{"formula": "HfTaNi6", "sg": "P-6m2", "xc": "r2SCAN", "density of states N(E) averaged over approximately E_F ± 0.2 eV [states/eV per atom]": 0.427}
{"formula": "ZnO", "sg": "F-43m", "case": "+0.8% biaxial strain in the (110) plane", "xc": "r²SCAN0", "calculated lowest direct band-gap energy E_dir [eV]": 3.333, "experiment": "unstrained ZnO (zinc blende, F-43m): band gap = 3.27 eV"}
{"formula": "LuWO4", "sg": "No. 13", "case": "at 10 GPa", "xc": "HSE06", "remark": "doubtful: the run may have ended in a false, metastable or unconverged electronic or spin state", "density of states N(E) averaged over approximately E_F ± 0.4 eV [states/eV per atom]": 0.219}
{"formula": "Zr2CuAl2", "sg": "No. 127", "case": "in the unit cell of Zr2AuAl2", "xc": "r2SCAN", "density of states N(E) averaged over approximately E_F ± 0.2 eV [states/eV per atom]": 0.428}
{"formula": "zinc-blende BeSe", "xc": "LDA", "volume [Å^3/atom]": 16.5}
{"formula": "FeC2", "sg": "No. 71", "xc": "PET-OMat-S (machine-learned potential)", "volume [Å^3/atom]": 7.8}
{"formula": "AuAgF6", "sg": "No. 148", "xc": "r2SCAN", "remark": "without LO-TO splitting", "highest optical phonon frequency at Γ [cm⁻¹]": 582}
{"formula": "WAs2", "sg": "No. 12", "case": "uniaxially strained by +1% along [010]", "xc": "HSE06", "density of states N(E) averaged over approximately E_F ± 0.2 eV [states/eV per atom]": 0.230, "total energy per atom referenced to zero strain [meV per atom]": 1.191, "uniaxial normal stress (compression negative) [GPa]": 2.136}
{"formula": "PdCu5", "sg": "No. 65", "xc": "HISS", "softest optical mode frequency at q = 0 (negative if unstable) [cm⁻¹]": 125.2}
{"formula": "NaCaSeCl", "sg": "No. 160", "case": "in the unit cell of NaSrSeCl", "xc": "MS2", "calculated lowest direct band-gap energy E_dir [eV]": 3.226}
{"formula": "H2HgF4", "sg": "No. 12", "case": "at 6 GPa", "xc": "optB88-vdW", "softest optical mode frequency at q = 0 (negative if unstable) [cm⁻¹]": 116.8}
{"formula": "BAl4PSb4", "sg": "R3m", "xc": "r²SCAN+SOC", "E_form [eV atom⁻¹]": -0.10}
{"formula": "LaY2Tl3S3TeSe2", "sg": "No. 8", "xc": "rev-vdW-DF2", "E_form [eV atom⁻¹]": -1.49}
{"formula": "TaNbMo2", "sg": "No. 12", "xc": "r2SCAN", "density [g/cc]": 11.59, "⟨d_NN⟩ [Å]": 2.753, "a-axis lattice constant [Å]": 5.651, "b lattice parameter [Å]": 8.936, "lattice constant c [Å]": 2.820, "conventional-cell β [°]": 110.5}
{"formula": "MgTl2ZnF6", "sg": "No. 225", "xc": "PBEsol", "E_form [eV atom⁻¹]": -2.45}
{"formula": "Na2CdSiSe4", "sg": "No. 82", "xc": "PET-OMat-S+D3(BJ) (machine-learned potential)", "remark": "doubtful: it relaxed to a cell whose proportions differ from the given one's by over 8%", "E_form [eV atom⁻¹]": -0.76}